orthorhombic Rb₄ZrTiBi₄ (space group I222); PET-OMat-S (machine-learned potential); isotropic shear modulus μ (Hill approximation) 4.63 GPa; Hill Young's modulus EH 12.42 GPa; Poisson's ratio (Voigt–Reuss–Hill average) 0.343; speed of sound (longitudinal, polycrystalline) 2.001 km s⁻¹; aggregate shear-wave velocity VS 0.979 km s⁻¹; elastic-constant Debye temperature TD 91.84 K
tetragonal Ca₄PSe₂Cl (space group I4/mmm); DFT (PBEsol); isotropic shear modulus μ (Hill approximation) 31.65 GPa; Hill Young's modulus EH 77.66 GPa; C11 117.8 GPa; C12 18.94 GPa; C13 19.03 GPa
cubic Ta₆InSn (space group Pm3̄); SevenNet-l3i5 (machine-learned potential); isotropic shear modulus μ (Hill approximation) 40.66 GPa; Hill Young's modulus EH 113.2 GPa; C11 277.8 GPa; C12 122.1 GPa; C44 25.50 GPa; Poisson's ratio (Voigt–Reuss–Hill average) 0.392
orthorhombic La₆In₂SnGe (space group F222); SevenNet-0 (machine-learned potential); isotropic shear modulus μ (Hill approximation) 7.03 GPa; Hill Young's modulus EH 19.72 GPa; Poisson's ratio (Voigt–Reuss–Hill average) 0.402; speed of sound (longitudinal, polycrystalline) 2.570 km s⁻¹; aggregate shear-wave velocity VS 1.040 km s⁻¹; elastic-constant Debye temperature TD 110.4 K
tetragonal MnFe₅Ni₂ (space group P4/mmm); PET-OMat-S (machine-learned potential); isotropic shear modulus μ (Hill approximation) 36.41 GPa; Hill Young's modulus EH 100.2 GPa; maximum zone-centre vibrational frequency of the computational cell 296.3 cm⁻¹; Poisson's ratio (Voigt–Reuss–Hill average) 0.377
orthorhombic BaPb₂Te₂Se (space group Immm), on the lattice of SrPb2Te2Se; DFT (r2SCAN); isotropic shear modulus μ (Hill approximation) 20.37 GPa; Hill Young's modulus EH 53.81 GPa; Poisson's ratio (Voigt–Reuss–Hill average) 0.321; speed of sound (longitudinal, polycrystalline) 3.268 km s⁻¹; aggregate shear-wave velocity VS 1.679 km s⁻¹
In4B2N4AsP (space group Cm); DFT (PBEsol); isotropic shear modulus μ (Hill approximation) 60.24 GPa; Hill Young's modulus EH 156.8 GPa; Poisson's ratio (Voigt–Reuss–Hill average) 0.301; speed of sound (longitudinal, polycrystalline) 5.852 km s⁻¹; aggregate shear-wave velocity VS 3.122 km s⁻¹; elastic-constant Debye temperature TD 426.9 K
monoclinic Pt₆Cu₃AlIn₂ (space group C2/m); PET-OMat-S (machine-learned potential); isotropic shear modulus μ (Hill approximation) 62.14 GPa; Hill Young's modulus EH 166.5 GPa; Poisson's ratio (Voigt–Reuss–Hill average) 0.340; speed of sound (longitudinal, polycrystalline) 4.181 km s⁻¹; aggregate shear-wave velocity VS 2.059 km s⁻¹; elastic-constant Debye temperature TD 277.4 K
tetragonal GeSi₃ (space group P4̄m2); MACE-MPA-0 (machine-learned potential); isotropic shear modulus μ (Hill approximation) 45.68 GPa; Hill Young's modulus EH 115.1 GPa; C11 150.8 GPa; C12 28.00 GPa; C13 59.94 GPa; C33 122.3 GPa
tetragonal Mn₂Fe₃Co₂Ni₃ (space group P4/mmm); PET-OMat-S (machine-learned potential); isotropic shear modulus μ (Hill approximation) 95.72 GPa; Hill Young's modulus EH 226.9 GPa; C11 284.9 GPa; C12 -21.94 GPa; C13 84.25 GPa; C33 223.4 GPa
Ta3Al2S6 (space group R32); PET-MAD-S 1.6 (machine-learned potential); isotropic shear modulus μ (Hill approximation) 47.55 GPa; Hill Young's modulus EH 115.5 GPa; C11 177.1 GPa; C12 45.26 GPa; C13 17.91 GPa; C33 112.8 GPa
monoclinic Cd₄ZnSTe₄ (space group Cm); Stillinger-Weber (force field); isotropic shear modulus μ (Hill approximation) 22.15 GPa; Hill Young's modulus EH 57.60 GPa; Poisson's ratio (Voigt–Reuss–Hill average) 0.300; speed of sound (longitudinal, polycrystalline) 3.689 km s⁻¹; aggregate shear-wave velocity VS 1.970 km s⁻¹; elastic-constant Debye temperature TD 209.1 K
cristobalite-like germanium diselenide (space group I4̄2d); PET-MAD-S 1.6 (machine-learned potential); isotropic shear modulus μ (Hill approximation) 14.30 GPa; Hill Young's modulus EH 35.05 GPa; C11 37.60 GPa; C12 2.66 GPa; C13 20.58 GPa; C33 38.90 GPa [experimental value: GeSe2 (amorphous): shear modulus 10 GPa, Young's modulus 27.5 GPa]
C4H8N2S2 (space group C2/c); r2SCAN+rVV10; isotropic shear modulus μ (Hill approximation) 8.40 GPa; Hill Young's modulus EH 21.25 GPa; Poisson's ratio (Voigt–Reuss–Hill average) 0.264
tetragonal Ni₃Fe (space group I4/mmm); EAM (force field); isotropic shear modulus μ (Hill approximation) 69.66 GPa; Hill Young's modulus EH 182.4 GPa; C11 204.4 GPa; C12 135.2 GPa; C13 139.9 GPa; C33 197.4 GPa
rhombohedral Cu₃Pb (space group R3̄m); PET-OMat-S (machine-learned potential); isotropic shear modulus μ (Hill approximation) 18.74 GPa; Hill Young's modulus EH 52.52 GPa; energy difference ΔE with respect to the Pmmn phase -37.18 meV atom⁻¹; Poisson's ratio (Voigt–Reuss–Hill average) 0.402; speed of sound (longitudinal, polycrystalline) 3.313 km s⁻¹; aggregate shear-wave velocity VS 1.343 km s⁻¹
Sr2CrNbO6 (space group C2/m), spins ferromagnetic; DFT (PBEsol); isotropic shear modulus μ (Hill approximation) 59.37 GPa; Hill Young's modulus EH 160.5 GPa; maximum site-projected spin moment 2.604 Bohr magnetons; Poisson's ratio (Voigt–Reuss–Hill average) 0.351; speed of sound (longitudinal, polycrystalline) 6.714 km s⁻¹; aggregate shear-wave velocity VS 3.215 km s⁻¹
orthorhombic sodium selenide (space group Cmcm), on the lattice of Ag2Se; DFT (PBEsol); isotropic shear modulus μ (Hill approximation) 9.95 GPa; Hill Young's modulus EH 27.07 GPa; Poisson's ratio (Voigt–Reuss–Hill average) 0.360; speed of sound (longitudinal, polycrystalline) 3.773 km s⁻¹; aggregate shear-wave velocity VS 1.765 km s⁻¹
trigonal Zr₂TiCN₂ (space group P3m1); PET-OMAD-S (machine-learned potential); isotropic shear modulus μ (Hill approximation) 154.7 GPa; Hill Young's modulus EH 380.9 GPa; C11 425.1 GPa; C12 124.6 GPa; C13 153.9 GPa; C33 409.9 GPa
rhombohedral HgCdSTe (space group R3m); optB88-vdW; isotropic shear modulus μ (Hill approximation) 10.49 GPa; Hill Young's modulus EH 28.99 GPa; C11 59.25 GPa; C12 31.89 GPa; C13 29.40 GPa; C33 66.84 GPa
CoNi2Al3 (space group P-3m1); PET-OMat-S (machine-learned potential); isotropic shear modulus μ (Hill approximation) 59.78 GPa; Hill Young's modulus EH 159.5 GPa; C11 290.0 GPa; C12 111.4 GPa; C13 78.85 GPa; C33 321.5 GPa
tetragonal Ti₂TaW₅ (space group P4₂/mmc); EAM (force field); isotropic shear modulus μ (Hill approximation) 111.4 GPa; Hill Young's modulus EH 287.5 GPa; C11 349.5 GPa; C12 168.0 GPa; C13 170.3 GPa; C33 342.4 GPa
tetragonal ScTiMn₂Cu₈Ga₄ (space group I4/mmm); PET-OMat-S (machine-learned potential); isotropic shear modulus μ (Hill approximation) 38.40 GPa; Hill Young's modulus EH 103.9 GPa; C11 137.0 GPa; C12 107.1 GPa; C13 110.0 GPa; C33 127.2 GPa
Hf3SnS7Se (space group P3m1); PET-OMat-S+D3(BJ) (machine-learned potential); isotropic shear modulus μ (Hill approximation) 27.29 GPa; Hill Young's modulus EH 67.06 GPa; C11 137.8 GPa; C12 33.15 GPa; C13 11.50 GPa; C33 44.54 GPa
rhombohedral MgHg₂ZnSe₄ (space group R3m); DFT (PBEsol); isotropic shear modulus μ (Hill approximation) 15.87 GPa; Hill Young's modulus EH 43.23 GPa; C11 77.57 GPa; C12 41.09 GPa; C13 36.90 GPa; C33 85.25 GPa
trigonal SrTeWO₆ (space group P3), on the lattice of BaTeWO6; DFT (PBEsol); isotropic shear modulus μ (Hill approximation) 24.36 GPa; Hill Young's modulus EH 62.26 GPa; C11 112.4 GPa; C12 58.95 GPa; C13 19.49 GPa
rhombohedral TlInF₆ (space group R3̄); DFT (r2SCAN); isotropic shear modulus μ (Hill approximation) 17.56 GPa; Hill Young's modulus EH 43.21 GPa; C11 40.47 GPa; C12 6.54 GPa; C13 28.26 GPa
monoclinic In₅BN₅As (space group Cm); SevenNet-0 (machine-learned potential); isotropic shear modulus μ (Hill approximation) 19.32 GPa; Hill Young's modulus EH 53.74 GPa; Poisson's ratio (Voigt–Reuss–Hill average) 0.391; speed of sound (longitudinal, polycrystalline) 4.255 km s⁻¹; aggregate shear-wave velocity VS 1.803 km s⁻¹; elastic-constant Debye temperature TD 236.0 K
orthorhombic Ba₂HfOS₃ (space group Immm); SevenNet-0 (machine-learned potential); isotropic shear modulus μ (Hill approximation) 31.07 GPa; Hill Young's modulus EH 80.44 GPa; Poisson's ratio (Voigt–Reuss–Hill average) 0.294; speed of sound (longitudinal, polycrystalline) 4.408 km s⁻¹; aggregate shear-wave velocity VS 2.379 km s⁻¹; elastic-constant Debye temperature TD 272.5 K
triclinic BiSb₃P₄Se₄ (space group P1); rVV10; isotropic shear modulus μ (Hill approximation) 11.13 GPa; Hill Young's modulus EH 28.36 GPa; Poisson's ratio (Voigt–Reuss–Hill average) 0.274
monoclinic Ta₅Pt (space group C2/m); EAM (force field); isotropic shear modulus μ (Hill approximation) 61.51 GPa; Hill Young's modulus EH 166.6 GPa; Poisson's ratio (Voigt–Reuss–Hill average) 0.354; speed of sound (longitudinal, polycrystalline) 3.991 km s⁻¹; aggregate shear-wave velocity VS 1.899 km s⁻¹; elastic-constant Debye temperature TD 243.3 K
rhombohedral IrCo₂NiAl₄ (space group R3̄m); MACE-MPA-0 (machine-learned potential); isotropic shear modulus μ (Hill approximation) 89.45 GPa; Hill Young's modulus EH 232.6 GPa; C11 333.5 GPa; C12 129.7 GPa; C13 112.2 GPa; C33 368.9 GPa